At the DFT (LDA) level, mercury at the silver position (HgAg) in rhombohedral ordered AgCl0.5Br0.5 [R-3m, no. 166] (1 of 14 replaced) (remark: doubtful) shows a net μ_spin per cell of 0.000 Bohr magnetons and a maximum site-projected spin moment of 0.000 Bohr magnetons. At the DFT-PBE level, a (10-10)-oriented surface of trigonal PtSeTe [P-3m1, no. 164] (film thickness 6.8 Å) shows a WF of 4.87 eV.